DFT results

Calculations on the F4̄3m AlP(110)/Fd3̄m MgSc₂S₄(110) heterojunction with r2SCAN+rVV10 with HSE06 band edges yield a valence-band edge of AlP above that of MgSc₂S₄ of 1.32 eV and a conduction-band edge of AlP above that of MgSc₂S₄ of 0.98 eV.
With r2SCAN+rVV10 with HSE06 band edges, we obtain for I-42m Cu2HgGeS4(001) on F-43m GaAs(100) a valence-band edge of Cu₂HgGeS₄ above that of GaAs of -1.12 eV and a conduction-band edge of Cu₂HgGeS₄ above that of GaAs of -1.34 eV.
With r2SCAN+rVV10 with HSE06 band edges, we obtain for the P3₁21 Te(101̄0)/Fd3̄m La₂Zr₂O₇(110) heterojunction a valence-band edge of Te above that of La₂Zr₂O₇ of 2.04 eV and a conduction-band edge of Te above that of La₂Zr₂O₇ of -3.09 eV.
With r2SCAN+rVV10 with HSE06 band edges, we obtain for the P4/mbm RbAlF₄(001)/P6₃/mmc LiNbO₂(0001) heterojunction a valence-band edge of RbAlF₄ above that of LiNbO₂ of -7.02 eV and a conduction-band edge of RbAlF₄ above that of LiNbO₂ of 0.28 eV.
Calculations on the Pnma NdBO₃(011)/Fdd2 PdF₄(100) heterojunction with r2SCAN+rVV10 with HSE06 band edges (remark: 4f levels left out) yield a valence-band edge of NdBO₃ above that of PdF₄ of 1.00 eV and a conduction-band edge of NdBO₃ above that of PdF₄ of 4.47 eV.
Calculations on the Pnna GeAsSe(001)/R3̄c Ga₂O₃(011̄2) heterojunction with r2SCAN+rVV10 with HSE06 band edges yield a valence-band edge of GeAsSe above that of Ga₂O₃ of 1.15 eV and a conduction-band edge of GeAsSe above that of Ga₂O₃ of -1.21 eV.
Calculations on the I4̄2d MgSiAs₂(101)/F4̄3m CdS(110) heterojunction with r2SCAN+rVV10 with HSE06 band edges yield a valence-band edge of MgSiAs₂ above that of CdS of 0.88 eV and a conduction-band edge of MgSiAs₂ above that of CdS of 0.53 eV.
Calculations on the Fm3̄m PbTe(100)/P3̄1m CaSb₂O₆(101̄2) heterojunction with r2SCAN+rVV10 with HSE06 band edges yield a valence-band edge of PbTe above that of CaSb₂O₆ of 3.37 eV.
With r2SCAN+rVV10, we obtain for the I4̄2d CdSnAs₂(110)/I4̄2d AgGaTe₂(110) heterojunction (remark: not checked against measurements) a valence-band edge of CdSnAs₂ above that of AgGaTe₂ of -0.14 eV and a conduction-band edge of CdSnAs₂ above that of AgGaTe₂ of -0.76 eV.
With r2SCAN+rVV10 with HSE06 band edges, we obtain for the Immm RbO(011)/Fm3̄m K₂Pt(110) heterojunction a valence-band edge of RbO above that of K₂Pt of 0.00 eV and a conduction-band edge of RbO above that of K₂Pt of 1.67 eV.
Calculations on the I4₁/a BaAu₂O₄(110)/I4̄2d SiO₂(101) heterojunction with r2SCAN+rVV10 with HSE06 band edges yield a valence-band edge of BaAu₂O₄ above that of SiO₂ of 2.14 eV and a conduction-band edge of BaAu₂O₄ above that of SiO₂ of -2.68 eV.
Calculations on the P6₃/mmc BN(0001)/C2/m Ga₄GeO₈(201̄) heterojunction with r2SCAN+rVV10 with HSE06 band edges yield a valence-band edge of BN above that of Ga₄GeO₈ of 3.45 eV and a conduction-band edge of BN above that of Ga₄GeO₈ of 4.72 eV.
Calculations on Fm-3m NaCl(100) on Pnnm OsP2(010) with r2SCAN+rVV10 with HSE06 band edges yield a valence-band edge of NaCl above that of OsP₂ of -2.56 eV and a conduction-band edge of NaCl above that of OsP₂ of 2.75 eV.
Calculations on P-4m2 InGaP2(100) [zincblende (110)] on C2/m Ga2O3(100) with r2SCAN+rVV10 with HSE06 band edges yield a valence-band edge of InGaP₂ above that of Ga₂O₃ of 2.57 eV and a conduction-band edge of InGaP₂ above that of Ga₂O₃ of 0.18 eV.
Calculations on the I4̄2d AgInS₂(103)/I4̄2d CuAlTe₂(103) heterojunction with r2SCAN+rVV10 with HSE06 band edges (remark: not checked against measurements) yield a valence-band edge of AgInS₂ above that of CuAlTe₂ of -0.81 eV and a conduction-band edge of AgInS₂ above that of CuAlTe₂ of -1.46 eV.
Calculations on Fm-3m K2Pt(110) on P-4m2 InGaAs2(100) [zincblende (110)] with r2SCAN+rVV10 with HSE06 band edges yield a valence-band edge of K₂Pt above that of InGaAs₂ of -0.99 eV and a conduction-band edge of K₂Pt above that of InGaAs₂ of 0.28 eV.
Calculations on the I4̄2d CdSiAs₂(110)/I4̄2d MgGeAs₂(110) heterojunction with hybrid DFT (HSE06) (remark: not checked against measurements) yield a valence-band edge of CdSiAs₂ above that of MgGeAs₂ of 0.10 eV and a conduction-band edge of CdSiAs₂ above that of MgGeAs₂ of 0.04 eV.
With r2SCAN+rVV10 with HSE06 band edges, we obtain for the P2/c Lu₂WO₆(100)/P6₃mc AlN(112̄0) heterojunction a valence-band edge of Lu₂WO₆ above that of AlN of -2.61 eV and a conduction-band edge of Lu₂WO₆ above that of AlN of -3.51 eV.
Calculations on the P4₂/mnm GeO₂(100)/P4mm BaTiO₃(100) heterojunction with r2SCAN+rVV10 with HSE06 band edges yield a valence-band edge of GeO₂ above that of BaTiO₃ of -0.82 eV and a conduction-band edge of GeO₂ above that of BaTiO₃ of -0.35 eV.
Calculations on the P4̄m2 AlInAs₂(100) [zincblende (110)]/F4̄3m CdSe(110) heterojunction with r2SCAN+rVV10 with dielectric-dependent hybrid r2SCAN band edges (remark: not checked against measurements) yield a valence-band edge of AlInAs₂ above that of CdSe of 0.90 eV and a conduction-band edge of AlInAs₂ above that of CdSe of 0.74 eV.
Calculations on the F4̄3m ZnSe(110)/P4̄m2 InGaAs₂(112) [zincblende (110)] heterojunction with r2SCAN+rVV10 with dielectric-dependent hybrid r2SCAN band edges (remark: not checked against measurements) yield a valence-band edge of ZnSe above that of InGaAs₂ of -1.14 eV and a conduction-band edge of ZnSe above that of InGaAs₂ of 1.02 eV.
Calculations on the P6₃/mmc WSe₂(0001)/Fm3̄m Na₂S(111) heterojunction with r2SCAN+rVV10 with HSE06 band edges yield a valence-band edge of WSe₂ above that of Na₂S of -0.16 eV and a conduction-band edge of WSe₂ above that of Na₂S of -2.33 eV.
With r2SCAN+rVV10 with HSE06 band edges, we obtain for the I4₁/a NbO₂(100)/P6₃/mmc MoSe₂(0001) heterojunction a valence-band edge of NbO₂ above that of MoSe₂ of 0.11 eV and a conduction-band edge of NbO₂ above that of MoSe₂ of 0.22 eV.
With r2SCAN+rVV10 with dielectric-dependent hybrid r2SCAN band edges, we obtain for the I4̄2d ZnSnP₂(100)/P4̄m2 AlGaAs₂(001) [zincblende (100)] heterojunction, lattice match 2 (remark: not checked against measurements) a valence-band edge of ZnSnP₂ above that of AlGaAs₂ of 0.00 eV and a conduction-band edge of ZnSnP₂ above that of AlGaAs₂ of -0.08 eV.
With r2SCAN+rVV10 with HSE06 band edges, we obtain for the I4̄2m Cu₂CdGeTe₄(001)/Fd3̄m Ge(100) heterojunction a valence-band edge of Cu₂CdGeTe₄ above that of Ge of -0.32 eV and a conduction-band edge of Cu₂CdGeTe₄ above that of Ge of -0.47 eV.
With r2SCAN+rVV10 with HSE06 band edges, we obtain for Pm-3m LaAlO3(110) on P-4m2 Ga2AsP(100) [zincblende (110)] a valence-band edge of LaAlO₃ above that of Ga₂AsP of -3.82 eV and a conduction-band edge of LaAlO₃ above that of Ga₂AsP of -0.71 eV.
Calculations on the I4̄3d Bi₄Si₃O₁₂(110)/P3̄m1 Hf₂N₂S(011̄1) heterojunction with r2SCAN+rVV10 with HSE06 band edges yield a valence-band edge of Bi₄Si₃O₁₂ above that of Hf₂N₂S of -1.97 eV.
With r2SCAN+rVV10 with HSE06 band edges, we obtain for the Cmm2 V₂MoO₈(010)/P3̄m1 La₂O₂S(0001) heterojunction a valence-band edge of V₂MoO₈ above that of La₂O₂S of -0.85 eV and a conduction-band edge of V₂MoO₈ above that of La₂O₂S of -2.99 eV.
With r2SCAN+rVV10 with HSE06 band edges, we obtain for the P2/c ScNbO₄(110)/Pnma GdGaO₃(100) heterojunction (remark: 4f levels left out) a valence-band edge of ScNbO₄ above that of GdGaO₃ of 0.06 eV and a conduction-band edge of ScNbO₄ above that of GdGaO₃ of -0.63 eV.
Calculations on the Fm3̄m CaS(100)/Fm3̄m CaTe(100) heterojunction with r2SCAN+rVV10 with HSE06 band edges yield a valence-band edge of CaS above that of CaTe of -0.99 eV and a conduction-band edge of CaS above that of CaTe of 0.38 eV.
With r2SCAN+rVV10 with HSE06 band edges, we obtain for the I4̄2d CdGeAs₂(100)/P6₃/mmc MgMoN₂(101̄2) heterojunction a valence-band edge of CdGeAs₂ above that of MgMoN₂ of -0.18 eV and a conduction-band edge of CdGeAs₂ above that of MgMoN₂ of -1.00 eV.
With r2SCAN+rVV10 with HSE06 band edges, we obtain for the Pmc2₁ AlInN₂(010) [wurtzite (10-10)]/Pnma Sr₂Ge(100) heterojunction a valence-band edge of AlInN₂ above that of Sr₂Ge of -1.40 eV and a conduction-band edge of AlInN₂ above that of Sr₂Ge of 0.34 eV.